DFT results

| compound | space group | system | theory | remark | result |
|---|---|---|---|---|---|
| monoclinic ZrO$_{2}$ | #14 | Nb on the Zr site, μ$_{tot}$(q = +1) = 0 μB, μ$_{tot}$(q = 0) = 1 μB | HISS | the host also self-traps holes; such values missed their lab check | vertical photoluminescence energy for hole capture at charge 0 3.19 eV; vertical photoionization energy for hole emission from charge state +1 5.20 eV |
| indium gallium zinc oxide InGaZnO$_{4}$ | #10 | Mg on the Zn site complexed with a Zn-on-Ga antisite defect, no cation disorder, net spin moment per supercell 1 μB in charge state 0 and 0 μB in charge state -1 | r²SCAN | such energies were too low in their lab check | classical (Franck-Condon) emission energy for radiative electron capture at charge 0 1.18 eV; vertical photoionization energy for hole emission from charge state 0 0.61 eV |
| A-type La$_{2}$O$_{3}$ | - | Cu on the La site, μ$_{tot}$(q = 0) = 0 μB, μ$_{tot}$(q = -1) = 1 μB | r²SCAN | it has rearranged away from the named sites; the host also self-traps holes; such energies were too low in their lab check | vertical photoluminescence energy for hole capture at charge -1 0.22 eV; vertical photoionization energy for hole emission from charge state 0 2.37 eV |
| ferroelectric orthorhombic HfO$_{2}$ | - | O self-interstitial, M$_{tot}$ = 0 μ_B at q = +2, M$_{tot}$ = 1 μ_B at q = +1, metastable state at q = +1 | HISS | a lower electronic state was found; one charge is never the lowest (negative U); such values missed their lab check | classical (Franck-Condon) emission energy for radiative electron capture at charge +2 0.38 eV; vertical photoionization energy for hole emission from charge state +2 6.59 eV |
| alpha-quartz SiO$_{2}$ | #154 | C on the O site complexed with an interstitial Cu atom, M$_{tot}$ = 1 μ_B at q = -2, M$_{tot}$ = 0 μ_B at q = -3, metastable state at q = -2 | HSE06 | one charge is never the lowest (negative U); an unsure charge correction; such energies were too low in their lab check | classical (Franck-Condon) emission energy for radiative electron capture at charge -2 0.84 eV; vertical optical transition energy for electron ionization at q = -3 3.15 eV; vertical photoluminescence energy for hole capture at charge -3 4.67 eV; vertical photoionization energy for hole emission from charge state -2 6.98 eV |
| bixbyite Sc$_{2}$O$_{3}$ | - | N on the O site, μ$_{tot}$(q = 0) = 1 μB, μ$_{tot}$(q = -1) = 0 μB | DD-r²SCAN | such values missed their lab check | classical (Franck-Condon) emission energy for radiative electron capture at charge 0 2.64 eV; vertical optical transition energy for electron ionization at q = -1 5.05 eV; vertical photoluminescence energy for hole capture at charge -1 1.66 eV; vertical photoionization energy for hole emission from charge state 0 4.08 eV |
| sapphire (Al$_{2}$O$_{3}$) | - | Cu on the Al site, μ$_{tot}$(q = +1) = 1 μB, μ$_{tot}$(q = 0) = 2 μB | r²SCAN | such energies were too low in their lab check | classical (Franck-Condon) emission energy for radiative electron capture at charge +1 6.20 eV; vertical photoionization energy for hole emission from charge state +1 0.95 eV |
| β-Ga$_{2}$O$_{3}$ | - | Al on the Ga site complexed with an O-site vacancy, O site: 3-fold Ga coordination, mean distance 1.91 Å, Ga site: 6-fold O coordination, mean distance 2.00 Å, net moment 1 μB (q = +1) and 0 μB (q = 0), metastable geometry for q = 0 | HSE06 | one charge is never the lowest (negative U); the pair isn't bound at some charges; such energies were too low in their lab check | classical (Franck-Condon) emission energy for radiative electron capture at charge +1 0.14 eV; vertical optical transition energy for electron ionization at q = 0 3.22 eV |
| rhombohedral LaAlO3 | R-3c | Co on Al's site, net spin 0 μB at charge 0 and 1 μB at charge -1, in a metastable form at charge -1 | HSE06 | a lower electronic state was found; such energies were too low in their lab check | classical (Franck-Condon) emission energy for radiative electron capture at charge 0 0.94 eV; vertical optical transition energy for electron ionization at q = -1 3.59 eV; vertical photoluminescence energy for hole capture at charge -1 1.88 eV; vertical photoionization energy for hole emission from charge state 0 4.53 eV |
| wurtzite GaN | P63mc | Li on Ga's site next to Sc on Ga's site, net spin 1 μB at charge -1 and 0 μB at charge -2 | HISS | such values missed their lab check | classical (Franck-Condon) emission energy for radiative electron capture at charge -1 1.61 eV; vertical optical transition energy for electron ionization at q = -2 3.31 eV; vertical photoluminescence energy for hole capture at charge -2 0.74 eV; vertical photoionization energy for hole emission from charge state -1 2.45 eV |
| zircon-type ZrSiO$_{4}$ | - | N on the O site, M$_{tot}$ = 1 μ_B at q = +2, M$_{tot}$ = 0 μ_B at q = +1, metastable state at q = +1 | HSE06 | one charge is never the lowest (negative U); the same atoms are lower as another defect; such energies were too low in their lab check | classical (Franck-Condon) emission energy for radiative electron capture at charge +2 3.68 eV; vertical optical transition energy for electron ionization at q = +1 6.20 eV; vertical photoluminescence energy for hole capture at charge +1 0.26 eV; vertical photoionization energy for hole emission from charge state +2 2.78 eV |
| beta-Si$_{3}$N$_{4}$ | - | B on the Si site complexed with a Si-on-N antisite defect, 3-coordinate N site, mean N–Si bond length 1.73 Å, spin-only moments 1 μB (charge +1) and 0 μB (charge 0) | r²SCAN | the same atoms are lower as another defect; such energies were too low in their lab check | classical (Franck-Condon) emission energy for radiative electron capture at charge +1 2.82 eV; vertical optical transition energy for electron ionization at q = 0 4.69 eV; vertical photoluminescence energy for hole capture at charge 0 0.30 eV; vertical photoionization energy for hole emission from charge state +1 2.17 eV |
| cubic In$_{2}$O$_{3}$ | - | Ru on the In site, 6-coordinate In site, mean In–O bond length 2.18 Å, spin-only moments 2 μB (charge +1) and 1 μB (charge 0) | HISS | the host also self-traps holes; such values missed their lab check | vertical photoluminescence energy for hole capture at charge 0 1.93 eV |
| 3C-SiC | - | vanadium on the Si site, μ$_{tot}$(q = +1) = 0 μB, μ$_{tot}$(q = 0) = 1 μB | HSE06 | such energies were too low in their lab check | classical (Franck-Condon) emission energy for radiative electron capture at charge +1 0.70 eV; vertical optical transition energy for electron ionization at q = 0 1.41 eV; vertical photoluminescence energy for hole capture at charge 0 0.81 eV; vertical photoionization energy for hole emission from charge state +1 1.52 eV |
| cubic GaAs | - | Se on the As site complexed with an As-site vacancy, M$_{tot}$ = 1 μ_B at q = -1, M$_{tot}$ = 0 μ_B at q = -2, metastable state at q = -1 | r²SCAN | one charge is never the lowest (negative U); the same atoms are lower as another defect; it has rearranged away from the named sites; such energies were too low in their lab check | classical (Franck-Condon) emission energy for radiative electron capture at charge -1 0.39 eV; vertical optical transition energy for electron ionization at q = -2 0.57 eV; vertical photoluminescence energy for hole capture at charge -2 0.39 eV; vertical photoionization energy for hole emission from charge state -1 0.57 eV |
| cubic Y$_{2}$O$_{3}$ | - | Al on the Y site, 6-coordinate Y site, mean Y–O bond length 2.28 Å, spin-only moments 2 μB (charge +2) and 1 μB (charge +1) | DD-r²SCAN | the host also self-traps holes; such values missed their lab check | vertical photoluminescence energy for hole capture at charge +1 0.12 eV; vertical photoionization energy for hole emission from charge state +2 2.75 eV |